Simulation summary

Calculations on OI-HfO2 with DFT (PBE) yield a calculated E_gap of 4.14 eV. In the lab, HfO2 (phase not stated) shows a band gap of 5.8 eV (approximate value).

With r2SCAN meta-GGA, we obtain for Fe2S3 (R-3c) ([0001] axis strained uniaxially by +3%) (remark: doubtful) an electronic density of states near the Fermi level (within about 0.2 eV) of 0.339 states/eV per atom.

Calculations on Ni2PF (P3m1) with DFT (PBEsol) yield an enthalpy of formation of -0.59 eV/atom.

Calculations on gamma-TiH (P42/mmc) (-1.2% biaxial strain parallel to (001)) with TPSS yield an average Fermi velocity of 2.629 10⁵ m/s.